Relaxed structures from a DFT study of In substituting for Al at the (211) twin boundary in θ-CuAl2

They can include metastable forms and reference structures, such as a clean host or a free molecule. Learned potentials proposed many of the starting structures, and made any amorphous part.

A periodic cell (Al95Cu48In), relaxed in r2SCAN with the first 24 atoms held:
144
Lattice="6.8402 -4.8015 0 1.689 9.603 0 0 0 28.1067" pbc="T T T"
Cu 1.464 2.077 0.713
Cu 2.308 6.878 0.713
Al 4.456 -0.753 1.02
Al 5.3 4.048 1.02
Al 5.98 -3.622 1.318
Al 6.825 1.18 1.318
Al 1.536 -0.371 1.495
Al 2.381 4.43 1.495
Al 3.8 1.877 1.702
Al 4.644 6.678 1.702
Cu 6.787 -1.255 1.821
Cu 7.631 3.546 1.821
Cu 1.587 2.341 26.371
Cu 2.431 7.142 26.371
Al 5.429 0.671 26.752
Al 6.273 5.473 26.752
Al 0.71 0.084 27.033
Al 1.554 4.885 27.033
Al 2.979 -1.721 27.088
Al 3.823 3.08 27.088
Al 6.177 -1.979 27.387
Al 7.022 2.823 27.387
Cu 3.087 0.707 27.653
Cu 3.932 5.509 27.653
Cu 5.323 0.291 3.055
Cu 6.167 5.093 3.056
Al 1.452 2.049 3.262
Al 2.297 6.851 3.263
Al 5.307 -2.193 3.706
Al 3.002 -0.578 3.674
Al 6.152 2.608 3.706
Al 3.847 4.224 3.673
Al 7.632 -0.094 4.003
Al 8.476 4.708 4.004
Cu 3.801 1.753 4.235
Cu 4.646 6.554 4.237
Cu 2.289 3.208 5.397
Cu 3.133 8.01 5.399
Al 5.294 0.217 5.605
Al 6.138 5.019 5.609
Al 6.792 -2.441 5.926
Al 7.638 2.362 5.927
Al 2.303 0.742 6.05
Al 3.147 5.544 6.05
Al 3.802 -1.9 6.345
Al 4.646 2.899 6.344
Cu 7.637 -0.115 6.553
Cu 8.482 4.688 6.557
Cu 5.292 -3.446 7.726
Cu 6.138 1.358 7.722
Al 2.287 3.135 7.947
Al 3.131 7.944 7.953
Al 6.112 -1.116 8.33
Al 3.79 0.498 8.274
Al 6.97 3.683 8.344
Al 4.636 5.304 8.279
Al 0.803 1.009 8.687
Al 1.643 5.813 8.677
Cu 3.783 -1.968 8.891
Cu 4.633 2.833 8.89
Cu 2.293 -0.526 10.099
Cu 3.135 4.282 10.068
Al 5.293 -3.473 10.26
Al 6.117 1.311 10.259
Al 0.782 3.405 10.512
Al 1.649 8.219 10.538
Al 3.179 1.781 10.716
Al 4.019 6.608 10.736
Al 4.622 -0.796 11.022
Al 5.503 4.016 10.999
Cu 1.621 5.746 11.216
Cu 0.804 0.94 11.252
Cu 6.106 -2.32 12.314
Cu 6.959 2.481 12.308
Al 2.279 -0.648 12.683
In 3.052 4.062 12.793
Al 6.93 -0.048 12.935
Al 4.757 1.702 13.036
Al 7.83 4.731 12.958
Al 5.56 6.537 13.031
Al 2.374 6.84 13.32
Al 1.402 1.876 13.439
Cu 4.598 -0.705 13.607
Cu 5.526 4.116 13.636
Cu 6.209 -2.083 14.785
Cu 7.094 2.7 14.776
Al 3.243 0.767 15.093
Al 4.131 5.596 15.131
Al 2.566 8.422 15.399
Al 1.646 3.598 15.478
Al 6.164 0.374 15.552
Al 7.01 5.164 15.562
Al 3.907 -1.849 15.781
Al 4.757 2.926 15.774
Cu 0.892 1.242 15.924
Cu 1.774 6.048 15.884
Cu 2.378 -0.289 17.137
Cu 3.224 4.505 17.128
Al 6.239 -2.045 17.344
Al 7.095 2.741 17.331
Al 4.707 0.578 17.741
Al 2.395 2.185 17.797
Al 5.548 5.379 17.752
Al 3.235 6.992 17.782
Al 0.057 0.081 18.086
Al 0.913 4.894 18.086
Cu 3.897 -1.75 18.318
Cu 4.747 3.048 18.312
Cu 5.409 -3.206 19.48
Cu 6.256 1.594 19.479
Al 2.403 -0.213 19.687
Al 3.249 4.586 19.681
Al 0.907 2.444 20.011
Al 1.753 7.245 20.005
Al 5.395 -0.738 20.13
Al 6.241 4.06 20.129
Al 3.901 1.905 20.425
Al 4.741 6.705 20.424
Cu 0.061 0.117 20.635
Cu 0.907 4.919 20.636
Cu 2.408 3.449 21.802
Cu 3.25 8.25 21.802
Al 5.413 -3.131 22.03
Al 6.259 1.67 22.031
Al 3.907 -0.494 22.365
Al 1.577 1.122 22.418
Al 4.753 4.308 22.365
Al 2.421 5.923 22.419
Al 6.901 -1 22.766
Al 7.745 3.803 22.767
Cu 3.914 1.977 22.97
Cu 4.758 6.778 22.969
Cu 5.402 0.536 24.174
Cu 6.246 5.339 24.174
Al 2.416 3.504 24.33
Al 3.261 8.306 24.331
Al 6.896 -3.392 24.609
Al 7.74 1.41 24.61
Al 4.527 -1.791 24.821
Al 5.372 3.011 24.821
Al 3.072 0.804 25.092
Al 3.916 5.606 25.093
Cu 6.907 -0.91 25.314
Cu 7.752 3.893 25.314

A periodic cell (Al95Cu48In), relaxed in r2SCAN with the first 24 atoms held:
144
Lattice="6.8402 -4.8015 0 1.689 9.603 0 0 0 28.1067" pbc="T T T"
Cu 1.464 2.077 0.713
Cu 2.308 6.878 0.713
Al 4.456 -0.753 1.02
Al 5.3 4.048 1.02
Al 5.98 -3.622 1.318
Al 6.825 1.18 1.318
Al 1.536 -0.371 1.495
Al 2.381 4.43 1.495
Al 3.8 1.877 1.702
Al 4.644 6.678 1.702
Cu 6.787 -1.255 1.821
Cu 7.631 3.546 1.821
Cu 1.587 2.341 26.371
Cu 2.431 7.142 26.371
Al 5.429 0.671 26.752
Al 6.273 5.473 26.752
Al 0.71 0.084 27.033
Al 1.554 4.885 27.033
Al 2.979 -1.721 27.088
Al 3.823 3.08 27.088
Al 6.177 -1.979 27.387
Al 7.022 2.823 27.387
Cu 3.087 0.707 27.653
Cu 3.932 5.509 27.653
Cu 5.326 0.29 3.056
Cu 6.17 5.093 3.055
Al 1.454 2.049 3.262
Al 2.299 6.851 3.263
Al 5.312 -2.195 3.708
Al 3.004 -0.58 3.67
Al 6.155 2.608 3.707
Al 3.849 4.223 3.673
Al 7.636 -0.095 4.004
Al 8.48 4.706 4.004
Cu 3.804 1.751 4.236
Cu 4.65 6.553 4.236
Cu 2.294 3.208 5.398
Cu 3.139 8.007 5.397
Al 5.301 0.214 5.606
Al 6.144 5.016 5.607
Al 6.8 -2.443 5.929
Al 7.642 2.358 5.926
Al 2.301 0.742 6.042
Al 3.155 5.542 6.052
Al 3.808 -1.907 6.344
Al 4.652 2.897 6.343
Cu 7.645 -0.116 6.556
Cu 8.487 4.682 6.556
Cu 5.302 -3.45 7.725
Cu 6.147 1.353 7.727
Al 3.14 7.934 7.949
Al 2.294 3.139 7.953
Al 3.796 0.481 8.243
Al 6.124 -1.121 8.333
Al 6.988 3.679 8.349
Al 4.646 5.307 8.282
Al 0.806 0.995 8.69
Al 1.665 5.805 8.687
Cu 3.796 -1.976 8.893
Cu 4.662 2.854 8.874
Cu 2.278 -0.581 10.103
Cu 3.161 4.309 10.096
Al 5.302 -3.495 10.258
Al 6.188 1.299 10.251
Al 0.767 3.424 10.537
Al 1.648 8.183 10.553
Al 4.041 6.589 10.775
In 3.263 1.772 10.902
Al 4.658 -0.855 11.016
Al 5.507 4.031 11.038
Cu 0.762 0.884 11.266
Cu 1.654 5.705 11.277
Cu 6.123 -2.336 12.329
Cu 6.969 2.471 12.314
Al 2.252 -0.712 12.721
Al 3.121 4.165 12.76
Al 7.012 -0.092 13.011
Al 7.841 4.716 13.007
Al 5.579 6.535 13.055
Al 4.847 1.753 13.258
Al 1.476 1.959 13.385
Al 2.351 6.778 13.365
Cu 4.607 -0.698 13.6
Cu 5.469 4.133 13.623
Cu 6.216 -2.078 14.787
Cu 7.054 2.71 14.779
Al 3.219 0.746 15.091
Al 4.084 5.578 15.104
Al 1.705 3.629 15.39
Al 2.544 8.424 15.398
Al 6.158 0.359 15.582
Al 6.994 5.177 15.568
Al 3.893 -1.865 15.776
Al 4.73 2.942 15.798
Cu 0.895 1.257 15.901
Cu 1.744 6.062 15.898
Cu 2.364 -0.286 17.132
Cu 3.206 4.515 17.131
Al 6.233 -2.044 17.341
Al 7.081 2.757 17.338
Al 4.687 0.581 17.753
Al 2.373 2.199 17.782
Al 5.533 5.385 17.752
Al 3.223 6.999 17.782
Al 0.051 0.095 18.084
Al 0.897 4.896 18.085
Cu 3.884 -1.748 18.316
Cu 4.731 3.054 18.316
Cu 5.399 -3.203 19.48
Cu 6.245 1.6 19.479
Al 2.392 -0.209 19.683
Al 3.237 4.592 19.683
Al 0.897 2.447 20.007
Al 1.743 7.249 20.006
Al 5.387 -0.737 20.128
Al 6.231 4.066 20.13
Al 3.889 1.907 20.424
Al 4.732 6.708 20.423
Cu 0.053 0.12 20.634
Cu 0.897 4.923 20.635
Cu 2.4 3.451 21.8
Cu 3.244 8.253 21.801
Al 5.407 -3.129 22.03
Al 6.251 1.673 22.03
Al 3.901 -0.491 22.365
Al 1.57 1.124 22.417
Al 4.746 4.31 22.367
Al 2.415 5.926 22.417
Al 6.895 -0.998 22.765
Al 7.739 3.805 22.766
Cu 3.908 1.978 22.969
Cu 4.753 6.78 22.968
Cu 5.399 0.538 24.174
Cu 6.243 5.34 24.174
Al 2.412 3.506 24.33
Al 3.256 8.307 24.33
Al 6.893 -3.391 24.61
Al 7.738 1.411 24.61
Al 4.524 -1.79 24.82
Al 5.369 3.012 24.819
Al 3.069 0.804 25.093
Al 3.914 5.606 25.092
Cu 6.905 -0.909 25.314
Cu 7.75 3.893 25.315

A periodic cell (Al95Cu48In), relaxed in r2SCAN with the first 24 atoms held:
144
Lattice="6.8402 -4.8015 0 1.689 9.603 0 0 0 28.1067" pbc="T T T"
Cu 1.464 2.077 0.713
Cu 2.308 6.878 0.713
Al 4.456 -0.753 1.02
Al 5.3 4.048 1.02
Al 5.98 -3.622 1.318
Al 6.825 1.18 1.318
Al 1.536 -0.371 1.495
Al 2.381 4.43 1.495
Al 3.8 1.877 1.702
Al 4.644 6.678 1.702
Cu 6.787 -1.255 1.821
Cu 7.631 3.546 1.821
Cu 1.587 2.341 26.371
Cu 2.431 7.142 26.371
Al 5.429 0.671 26.752
Al 6.273 5.473 26.752
Al 0.71 0.084 27.033
Al 1.554 4.885 27.033
Al 2.979 -1.721 27.088
Al 3.823 3.08 27.088
Al 6.177 -1.979 27.387
Al 7.022 2.823 27.387
Cu 3.087 0.707 27.653
Cu 3.932 5.509 27.653
Cu 5.32 0.288 3.054
Cu 6.165 5.089 3.054
Al 1.448 2.043 3.26
Al 2.292 6.844 3.26
Al 5.303 -2.198 3.704
Al 2.998 -0.587 3.674
Al 6.148 2.603 3.704
Al 3.842 4.214 3.674
Al 7.628 -0.099 4.005
Al 8.472 4.702 4.004
Cu 3.796 1.743 4.236
Cu 4.639 6.545 4.234
Cu 2.28 3.196 5.396
Cu 3.124 7.997 5.395
Al 5.284 0.203 5.604
Al 6.126 5.004 5.603
Al 6.783 -2.457 5.924
Al 7.627 2.344 5.925
Al 2.29 0.729 6.048
Al 3.137 5.531 6.048
Al 3.79 -1.915 6.341
Al 4.636 2.886 6.344
Cu 7.625 -0.13 6.553
Cu 8.467 4.668 6.552
Cu 5.276 -3.466 7.718
Cu 6.122 1.336 7.723
Al 2.27 3.117 7.945
Al 3.112 7.916 7.944
Al 6.104 -1.141 8.331
Al 3.773 0.475 8.274
Al 6.951 3.662 8.342
Al 4.618 5.277 8.277
Al 0.784 0.982 8.676
Al 1.628 5.789 8.684
Cu 3.765 -1.995 8.885
Cu 4.612 2.81 8.887
Cu 2.268 -0.56 10.085
Cu 3.118 4.253 10.089
Al 5.254 -3.532 10.243
Al 6.108 1.293 10.253
Al 0.784 3.36 10.507
Al 1.614 8.171 10.544
Al 3.117 1.777 10.7
Al 3.984 6.576 10.73
Al 4.598 -0.823 11
Al 5.447 3.972 11.021
Cu 0.76 0.879 11.229
Cu 1.617 5.703 11.239
Cu 6.074 -2.38 12.28
Cu 6.921 2.43 12.338
Al 2.234 -0.689 12.665
Al 3.083 4.128 12.67
Al 6.888 -0.117 12.824
Al 4.636 1.695 12.925
Al 7.795 4.709 12.96
Al 5.527 6.488 12.993
Al 1.486 1.967 13.297
Al 2.338 6.767 13.334
Cu 4.559 -0.751 13.558
Cu 5.423 4.055 13.582
Cu 6.222 -2.146 14.721
Cu 7.163 2.858 14.783
Al 3.216 0.767 15.033
Al 4.093 5.549 15.053
Al 1.833 3.615 15.312
Al 2.627 8.469 15.342
In 6.195 0.397 15.531
Al 7.027 5.206 15.574
Al 3.887 -1.897 15.752
Al 4.76 2.965 15.766
Cu 0.935 1.3 15.898
Cu 1.832 6.122 15.897
Cu 2.403 -0.256 17.114
Cu 3.238 4.547 17.13
Al 6.262 -2.049 17.341
Al 7.139 2.823 17.358
Al 4.661 0.618 17.824
Al 2.395 2.24 17.768
Al 5.556 5.41 17.75
Al 3.252 7.038 17.784
Al 0.106 0.133 18.089
Al 0.953 4.913 18.11
Cu 3.915 -1.728 18.3
Cu 4.761 3.08 18.303
Cu 5.423 -3.181 19.482
Cu 6.277 1.623 19.472
Al 2.422 -0.192 19.683
Al 3.274 4.61 19.691
Al 0.925 2.468 20.003
Al 1.77 7.27 20.01
Al 5.415 -0.72 20.136
Al 6.256 4.087 20.127
Al 3.915 1.929 20.422
Al 4.759 6.733 20.421
Cu 0.079 0.144 20.637
Cu 0.923 4.944 20.643
Cu 2.421 3.465 21.803
Cu 3.266 8.27 21.803
Al 5.424 -3.116 22.034
Al 6.268 1.687 22.03
Al 3.922 -0.483 22.366
Al 1.587 1.14 22.422
Al 4.766 4.32 22.363
Al 2.435 5.941 22.421
Al 6.911 -0.984 22.767
Al 7.756 3.818 22.764
Cu 3.924 1.987 22.968
Cu 4.768 6.79 22.97
Cu 5.409 0.546 24.176
Cu 6.253 5.346 24.175
Al 2.422 3.509 24.333
Al 3.266 8.311 24.333
Al 6.901 -3.387 24.61
Al 7.745 1.415 24.608
Al 4.532 -1.783 24.823
Al 5.377 3.018 24.822
Al 3.077 0.811 25.091
Al 3.922 5.614 25.091
Cu 6.911 -0.905 25.315
Cu 7.755 3.896 25.314

A periodic cell (Al95Cu48In), relaxed in r2SCAN with the first 24 atoms held:
144
Lattice="6.8402 -4.8015 0 1.689 9.603 0 0 0 28.1067" pbc="T T T"
Cu 1.464 2.077 0.713
Cu 2.308 6.878 0.713
Al 4.456 -0.753 1.02
Al 5.3 4.048 1.02
Al 5.98 -3.622 1.318
Al 6.825 1.18 1.318
Al 1.536 -0.371 1.495
Al 2.381 4.43 1.495
Al 3.8 1.877 1.702
Al 4.644 6.678 1.702
Cu 6.787 -1.255 1.821
Cu 7.631 3.546 1.821
Cu 1.587 2.341 26.371
Cu 2.431 7.142 26.371
Al 5.429 0.671 26.752
Al 6.273 5.473 26.752
Al 0.71 0.084 27.033
Al 1.554 4.885 27.033
Al 2.979 -1.721 27.088
Al 3.823 3.08 27.088
Al 6.177 -1.979 27.387
Al 7.022 2.823 27.387
Cu 3.087 0.707 27.653
Cu 3.932 5.509 27.653
Cu 5.324 0.292 3.053
Cu 6.17 5.094 3.054
Al 1.454 2.051 3.26
Al 2.299 6.854 3.262
Al 5.309 -2.192 3.704
Al 3.005 -0.576 3.671
Al 6.154 2.61 3.704
Al 3.85 4.226 3.671
Al 7.635 -0.091 3.999
Al 8.479 4.71 4.001
Cu 3.804 1.755 4.233
Cu 4.648 6.556 4.233
Cu 2.293 3.212 5.393
Cu 3.139 8.014 5.395
Al 5.297 0.219 5.603
Al 6.144 5.024 5.604
Al 6.798 -2.435 5.922
Al 7.644 2.368 5.921
Al 2.308 0.746 6.047
Al 3.153 5.549 6.049
Al 3.804 -1.901 6.34
Al 4.653 2.906 6.332
Cu 7.643 -0.107 6.546
Cu 8.488 4.694 6.552
Cu 5.299 -3.44 7.72
Cu 6.144 1.364 7.714
Al 2.293 3.149 7.941
Al 3.139 7.95 7.949
Al 6.121 -1.11 8.326
Al 3.798 0.501 8.268
Al 6.977 3.689 8.339
Al 4.642 5.312 8.276
Al 0.81 1.016 8.679
Al 1.649 5.821 8.674
Cu 3.792 -1.963 8.888
Cu 4.638 2.844 8.872
Cu 2.3 -0.523 10.093
Cu 3.141 4.288 10.079
Al 6.123 1.318 10.246
Al 5.284 -3.483 10.253
Al 0.792 3.418 10.505
Al 1.649 8.216 10.539
Al 3.183 1.807 10.686
Al 4.024 6.609 10.735
Al 4.62 -0.776 11.02
Al 5.487 4.011 10.996
Cu 0.777 0.925 11.217
Cu 1.627 5.744 11.227
Cu 6.088 -2.314 12.297
Cu 6.941 2.484 12.302
Al 3.212 4.316 12.613
Al 2.26 -0.719 12.665
Al 6.925 -0.03 12.917
Al 4.707 1.743 13.032
Al 7.814 4.743 12.955
Al 5.564 6.524 13.04
Al 2.327 6.806 13.341
In 1.664 2.092 13.365
Cu 4.592 -0.701 13.598
Cu 5.457 4.098 13.605
Cu 6.164 -2.105 14.796
Cu 7.069 2.717 14.763
Al 4.051 5.547 15.073
Al 3.296 0.716 15.159
Al 2.55 8.414 15.404
Al 6.119 0.391 15.532
Al 1.53 3.634 15.621
Al 6.99 5.158 15.551
Al 3.861 -1.912 15.774
Al 4.74 2.941 15.775
Cu 1.737 6.061 15.896
Cu 0.88 1.229 15.951
Cu 3.215 4.511 17.134
Cu 2.359 -0.308 17.153
Al 7.068 2.747 17.329
Al 6.217 -2.051 17.351
Al 5.537 5.369 17.748
Al 4.699 0.568 17.751
Al 2.391 2.172 17.816
Al 3.219 6.982 17.789
Al 0.042 0.065 18.1
Al 0.895 4.903 18.105
Cu 3.887 -1.763 18.318
Cu 4.732 3.044 18.317
Cu 5.402 -3.214 19.483
Cu 6.244 1.591 19.484
Al 2.396 -0.223 19.696
Al 3.24 4.582 19.687
Al 0.899 2.437 20.019
Al 1.742 7.243 20.014
Al 5.386 -0.747 20.134
Al 6.232 4.057 20.13
Al 3.89 1.899 20.431
Al 4.734 6.697 20.43
Cu 0.052 0.111 20.644
Cu 0.898 4.916 20.642
Cu 2.401 3.446 21.808
Cu 3.245 8.243 21.808
Al 5.408 -3.136 22.035
Al 6.252 1.668 22.035
Al 3.902 -0.498 22.369
Al 1.573 1.118 22.42
Al 4.748 4.303 22.368
Al 2.417 5.919 22.423
Al 6.896 -1.004 22.77
Al 7.74 3.798 22.771
Cu 3.91 1.973 22.974
Cu 4.755 6.773 22.973
Cu 5.399 0.533 24.176
Cu 6.244 5.335 24.177
Al 2.414 3.503 24.332
Al 3.26 8.304 24.333
Al 6.894 -3.393 24.612
Al 7.737 1.409 24.614
Al 4.526 -1.794 24.822
Al 5.37 3.008 24.823
Al 3.07 0.802 25.095
Al 3.914 5.603 25.095
Cu 6.906 -0.911 25.316
Cu 7.751 3.892 25.316

A periodic cell (Al95Cu48In), relaxed in r2SCAN with the first 24 atoms held:
144
Lattice="6.8402 -4.8015 0 1.689 9.603 0 0 0 28.1067" pbc="T T T"
Cu 1.464 2.077 0.713
Cu 2.308 6.878 0.713
Al 4.456 -0.753 1.02
Al 5.3 4.048 1.02
Al 5.98 -3.622 1.318
Al 6.825 1.18 1.318
Al 1.536 -0.371 1.495
Al 2.381 4.43 1.495
Al 3.8 1.877 1.702
Al 4.644 6.678 1.702
Cu 6.787 -1.255 1.821
Cu 7.631 3.546 1.821
Cu 1.587 2.341 26.371
Cu 2.431 7.142 26.371
Al 5.429 0.671 26.752
Al 6.273 5.473 26.752
Al 0.71 0.084 27.033
Al 1.554 4.885 27.033
Al 2.979 -1.721 27.088
Al 3.823 3.08 27.088
Al 6.177 -1.979 27.387
Al 7.022 2.823 27.387
Cu 3.087 0.707 27.653
Cu 3.932 5.509 27.653
Cu 5.325 0.291 3.054
Cu 6.169 5.092 3.055
Al 1.453 2.049 3.262
Al 2.298 6.852 3.262
Al 5.309 -2.194 3.704
Al 3.004 -0.579 3.672
Al 6.154 2.608 3.705
Al 3.848 4.223 3.674
Al 7.635 -0.094 4.003
Al 8.479 4.707 4.003
Cu 3.804 1.753 4.234
Cu 4.648 6.553 4.235
Cu 2.293 3.207 5.398
Cu 3.136 8.01 5.396
Al 5.297 0.216 5.604
Al 6.142 5.019 5.606
Al 6.796 -2.439 5.923
Al 7.643 2.362 5.923
Al 2.308 0.74 6.047
Al 3.151 5.545 6.051
Al 3.804 -1.903 6.34
Al 4.647 2.902 6.343
Cu 7.642 -0.116 6.554
Cu 8.487 4.689 6.555
Cu 5.299 -3.443 7.72
Cu 6.143 1.36 7.715
Al 3.134 7.942 7.95
Al 2.288 3.145 7.953
Al 6.125 -1.118 8.341
Al 3.801 0.49 8.263
Al 6.969 3.685 8.336
Al 4.636 5.304 8.28
Al 0.806 1.008 8.687
Al 1.653 5.812 8.684
Cu 3.785 -1.972 8.882
Cu 4.634 2.84 8.888
Cu 2.294 -0.533 10.099
Cu 3.137 4.286 10.105
Al 6.144 1.316 10.233
Al 5.302 -3.471 10.251
Al 1.644 8.217 10.53
Al 3.076 1.816 10.599
Al 0.774 3.424 10.55
Al 3.998 6.607 10.725
Al 4.632 -0.812 11.002
Al 5.494 4.051 10.998
Cu 0.791 0.923 11.257
Cu 1.617 5.728 11.251
Cu 6.103 -2.331 12.323
Cu 6.988 2.512 12.297
Al 2.255 -0.682 12.687
Al 3.108 4.223 12.686
Al 7.06 -0.121 13.044
In 4.628 1.721 12.964
Al 7.842 4.745 12.992
Al 5.535 6.52 12.986
Al 1.5 1.985 13.348
Al 2.351 6.805 13.342
Cu 4.593 -0.78 13.622
Cu 5.476 4.151 13.618
Cu 6.239 -2.081 14.792
Cu 7.078 2.737 14.776
Al 3.229 0.728 15.128
Al 4.075 5.568 15.084
Al 1.73 3.611 15.403
Al 2.562 8.419 15.402
Al 6.168 0.358 15.591
Al 7.005 5.176 15.57
Al 3.893 -1.895 15.786
Al 4.748 2.941 15.801
Cu 0.908 1.25 15.898
Cu 1.745 6.057 15.889
Cu 3.216 4.521 17.134
Cu 2.362 -0.295 17.152
Al 6.244 -2.049 17.343
Al 7.088 2.754 17.337
Al 4.686 0.584 17.758
Al 2.385 2.197 17.786
Al 5.539 5.385 17.753
Al 3.226 6.994 17.784
Al 0.055 0.091 18.088
Al 0.905 4.895 18.083
Cu 3.893 -1.749 18.319
Cu 4.737 3.057 18.321
Cu 5.405 -3.203 19.482
Cu 6.249 1.599 19.479
Al 2.398 -0.21 19.693
Al 3.241 4.594 19.686
Al 0.902 2.448 20.006
Al 1.747 7.249 20.007
Al 5.389 -0.736 20.134
Al 6.234 4.066 20.133
Al 3.893 1.91 20.427
Al 4.737 6.707 20.427
Cu 0.056 0.121 20.638
Cu 0.899 4.923 20.635
Cu 2.4 3.452 21.802
Cu 3.246 8.252 21.804
Al 5.409 -3.13 22.033
Al 6.253 1.673 22.032
Al 3.903 -0.492 22.369
Al 1.572 1.124 22.42
Al 4.747 4.31 22.368
Al 2.417 5.926 22.419
Al 6.895 -0.997 22.767
Al 7.741 3.804 22.768
Cu 3.91 1.979 22.97
Cu 4.755 6.779 22.971
Cu 5.399 0.538 24.176
Cu 6.244 5.339 24.176
Al 2.413 3.506 24.33
Al 3.258 8.307 24.331
Al 6.893 -3.391 24.611
Al 7.738 1.411 24.611
Al 4.525 -1.79 24.821
Al 5.37 3.011 24.821
Al 3.07 0.805 25.093
Al 3.915 5.606 25.093
Cu 6.906 -0.909 25.314
Cu 7.751 3.893 25.315

A periodic cell (Al95Cu48In), relaxed in r2SCAN with the first 24 atoms held:
144
Lattice="6.8402 -4.8015 0 1.689 9.603 0 0 0 28.1067" pbc="T T T"
Cu 1.464 2.077 0.713
Cu 2.308 6.878 0.713
Al 4.456 -0.753 1.02
Al 5.3 4.048 1.02
Al 5.98 -3.622 1.318
Al 6.825 1.18 1.318
Al 1.536 -0.371 1.495
Al 2.381 4.43 1.495
Al 3.8 1.877 1.702
Al 4.644 6.678 1.702
Cu 6.787 -1.255 1.821
Cu 7.631 3.546 1.821
Cu 1.587 2.341 26.371
Cu 2.431 7.142 26.371
Al 5.429 0.671 26.752
Al 6.273 5.473 26.752
Al 0.71 0.084 27.033
Al 1.554 4.885 27.033
Al 2.979 -1.721 27.088
Al 3.823 3.08 27.088
Al 6.177 -1.979 27.387
Al 7.022 2.823 27.387
Cu 3.087 0.707 27.653
Cu 3.932 5.509 27.653
Cu 5.324 0.29 3.054
Cu 6.168 5.091 3.054
Al 1.452 2.047 3.261
Al 2.297 6.849 3.262
Al 5.308 -2.195 3.704
Al 3.003 -0.582 3.673
Al 6.152 2.607 3.705
Al 3.847 4.22 3.672
Al 7.633 -0.096 4.003
Al 8.478 4.705 4.003
Cu 3.801 1.749 4.234
Cu 4.646 6.55 4.235
Cu 2.29 3.203 5.395
Cu 3.135 8.005 5.397
Al 5.294 0.212 5.604
Al 6.139 5.013 5.605
Al 6.794 -2.447 5.922
Al 7.639 2.355 5.923
Al 2.304 0.737 6.049
Al 3.148 5.538 6.049
Al 3.803 -1.908 6.341
Al 4.647 2.894 6.339
Cu 7.637 -0.122 6.551
Cu 8.482 4.68 6.553
Cu 5.296 -3.453 7.72
Cu 6.14 1.348 7.718
Al 2.285 3.13 7.946
Al 3.132 7.931 7.948
Al 6.126 -1.128 8.342
Al 3.793 0.486 8.269
Al 6.968 3.674 8.338
Al 4.638 5.292 8.276
Al 0.803 0.998 8.681
Al 1.649 5.8 8.677
Cu 3.788 -1.981 8.885
Cu 4.629 2.822 8.88
Cu 2.297 -0.54 10.085
Cu 3.139 4.267 10.084
Al 6.132 1.297 10.244
Al 5.289 -3.5 10.252
Al 0.802 3.395 10.537
Al 1.648 8.192 10.531
Al 3.142 1.793 10.694
Al 4.014 6.59 10.729
Al 4.637 -0.811 11.005
Al 5.477 3.994 10.99
Cu 0.791 0.906 11.236
Cu 1.638 5.712 11.232
Cu 6.122 -2.347 12.304
Cu 6.953 2.454 12.297
Al 2.274 -0.679 12.647
Al 3.118 4.145 12.666
Al 4.7 1.67 12.895
Al 6.998 -0.08 12.968
Al 7.849 4.719 12.968
Al 5.568 6.519 12.997
Al 1.534 1.995 13.312
Al 2.372 6.786 13.304
Cu 5.475 4.107 13.522
Cu 4.633 -0.732 13.572
Cu 7.171 2.779 14.729
Cu 6.244 -2.102 14.757
Al 3.179 0.641 14.974
Al 4.079 5.596 15.056
Al 1.693 3.635 15.396
Al 2.605 8.42 15.37
Al 6.187 0.319 15.564
Al 7.038 5.186 15.556
In 4.692 2.852 15.693
Al 3.922 -1.892 15.764
Cu 0.936 1.266 15.893
Cu 1.752 6.065 15.886
Cu 2.4 -0.273 17.119
Cu 3.206 4.552 17.149
Al 6.252 -2.049 17.328
Al 7.138 2.777 17.352
Al 5.553 5.394 17.746
Al 4.709 0.571 17.772
Al 2.373 2.205 17.812
Al 3.241 7.016 17.773
Al 0.088 0.114 18.08
Al 0.899 4.9 18.081
Cu 3.903 -1.746 18.307
Cu 4.735 3.071 18.35
Cu 5.413 -3.196 19.477
Cu 6.26 1.607 19.477
Al 2.408 -0.21 19.682
Al 3.242 4.603 19.691
Al 0.899 2.456 20.022
Al 1.759 7.254 20.003
Al 5.397 -0.733 20.138
Al 6.245 4.075 20.132
Al 3.895 1.907 20.428
Al 4.745 6.715 20.424
Cu 0.064 0.125 20.632
Cu 0.907 4.931 20.638
Cu 2.406 3.456 21.806
Cu 3.252 8.257 21.801
Al 5.415 -3.125 22.031
Al 6.257 1.677 22.031
Al 3.907 -0.49 22.368
Al 1.577 1.127 22.42
Al 4.753 4.313 22.367
Al 2.423 5.931 22.419
Al 6.901 -0.993 22.768
Al 7.745 3.808 22.765
Cu 3.914 1.981 22.971
Cu 4.758 6.782 22.97
Cu 5.402 0.54 24.175
Cu 6.247 5.342 24.175
Al 2.416 3.506 24.333
Al 3.261 8.308 24.331
Al 6.896 -3.39 24.611
Al 7.74 1.412 24.61
Al 4.528 -1.789 24.821
Al 5.372 3.014 24.822
Al 3.071 0.807 25.093
Al 3.917 5.608 25.092
Cu 6.907 -0.908 25.315
Cu 7.752 3.893 25.315
